DFT results

Cd$_{2}$RbCsP$_{2}$ (P-3m1), (11-20) surface, 8.8 Å thin film by r²SCAN => CBM depth below vacuum 2.21 eV
TaRhO$_{4}$ (P2/c), (001) surface, 5.1 Å thin film by HSE12s => CBM depth below vacuum 4.86 eV
InLaOSe$_{2}$ (P4/nmm), (100) surface, 8.2 Å thin film by LDA => CBM depth below vacuum 3.56 eV
GaAlSeS (P-3m1), sheet, 2 layers by r²SCAN => CBM depth below vacuum 4.35 eV
In3Ga2As5 (C2), (100) surface, 18.7 Å film by r²SCAN => CBM depth below vacuum 3.65 eV
Si$_{2}$Se, neutral Se antisite on the Si site (SeSi) (next to 2 Se and 2 Si) in a sheet, simulation box of 24 atoms by LDA (remark: doubtful) => CBM depth below vacuum 4.66 eV
AlSiO$_{3}$, (10-10)-oriented film, film thickness ~8 Å, plane indexed on the ordered lattice, Se replacing the outermost O atoms by rVV10 => CBM depth below vacuum 2.73 eV
TaMoReSe6, As substituting for Se (next to 1 Mo and 2 Re) in a sheet, 1 in 18 by r2SCAN+D3(BJ) (remark: doubtful) => CBM depth below vacuum 5.19 eV
CdBaOPo (P6$_{3}$mc), (11-20) surface, 11.1 Å thin film by MS0 => CBM depth below vacuum 2.85 eV
YKTe$_{2}$ (R-3m), (10-10) surface, 7.7 Å thin film by r²SCAN => CBM depth below vacuum 3.89 eV
CrNaF$_{6}$ (Fm-3m), (001) surface, 4.1 Å thin film by r²SCAN => CBM depth below vacuum 7.37 eV
Zn$_{3}$BeSeTe$_{3}$ (Cm), (010) surface, 10.3 Å thin film by r²SCAN => CBM depth below vacuum 3.23 eV